DFT results

crystal, space group, case, method, remark, result
Cu7Sn, Fm-3m, -, MACE-MPA-0 (machine-learned potential), -, v_L (polycrystal) 4.489 km s⁻¹; polycrystalline shear wave velocity 2.169 km s⁻¹; Debye temperature derived from elastic moduli 306.8 K
AlBPSb, P3m1, -1% (0001) biaxial strain, PBEsol on HSE06 bands+SOC, -, "directionally averaged electron mobility at 300 K 748.9 cm2/V·s; 300 K electron mobility averaged within the strain plane 647.8 cm2/V·s; electron mobility μ_⊥ (perpendicular to the strained plane, T = 300 K) 950.9 cm2/V·s; directionally averaged hole mobility at 300 K 1301 cm2/V·s; μ_p (∥ strained plane, avg., 300 K) 1724 cm2/V·s; hole mobility μ_h normal to the plane of strain at 300 K 454.3 cm2/V·s"
TaPd2Ni, P4/mmm, -2.4% biaxial strain in the (001) plane, r2SCAN, without LO-TO splitting, ω_max(Γ) 248 cm^-1
Al5P2AsSb2, R3m, -3% biaxial strain in the (0001) plane, r2SCAN, -, wavenumber of the lowest-lying optical phonon at the Brillouin zone centre (negative if imaginary) 42.72 cm^-1
Cu4Si2S4TeSe, Cm, -, SCAN, doubtful: it includes the strain energy of another functional's geometry, formation energy referenced to the Imm2 phases of Cu2SiS2Se and Cu2SiS2Te 2.454 meV per atom
Zr3Ga5, Pmmm, fixed Ti3Ga5 cell, HSE06, without LO-TO splitting, ω_max(Γ) 312 cm^-1
Ta2PdAuAl2, C2/m, -, SevenNet-l3i5 (machine-learned potential), without LO-TO splitting, ω_max(Γ) 485 cm^-1
MgRh2B2, I4/mmm, on the lattice of MgCo2B2, r2SCAN, -, "near-Fermi-level density of states (DOS, window half-width ≈ 0.2 eV) 0.196 states/eV per atom; direction-averaged ω_p 4.640 eV; free-carrier plasma energy in the ab plane 5.111 eV; Drude plasma frequency for light polarized along c 3.515 eV; ρ_0λ along c 27.41 10⁻¹⁶ Ω m²"
Ba2CuPdSn6, Amm2, -, optB88-vdW, -, "near-Fermi-level density of states (DOS, window half-width ≈ 0.4 eV) 0.352 states/eV per atom"
Fr2AgAsCl6, Fm-3m, -, r2SCAN, -, static relative permittivity 15.3
Ag3BiS4, I-42m, -, r2SCAN+SOC, -, ΔH_f -0.07 eV per atom
FeS, P4/nmm, -1% uniaxial strain along [100], LDA, without LO-TO splitting, ω_max(Γ) 437 cm^-1